First-principles data

We ran r²SCAN+rVV10 on the reaction Si-H + H2 → Si-H + H2 of one molecule with one Si-H bond in a-Si:H with 10 at.% H (H12Si108 model) (cleaving one typical 1.5 Å bond, attacked Si center with r_Si–H = 1.50 Å and r_Si–Si = 2.33/2.35/2.48 Å, leaving H coordinated by 1 Si) (remark: not checked against measurements; a learned potential made the glass; some cells of the glass have a lower form) and found that its pre-reactive complex energy relative to the separated reactants (free molecule and empty glass) is 0.13 eV. When hexagonal ZnO (P63mc) with Si substituting for 2.78% of the Zn atoms (1.2×10²¹ cm⁻³) (periodic arrangement of neutral dopant atoms, cell size and shape as in the undoped r2SCAN bulk) is calculated with r2SCAN (remark: the same calculation in HSE06 missed its lab check), the Δm*_opt/m*_opt due to SOC (rigid-band undoped host, same electron count) is 0.0 %.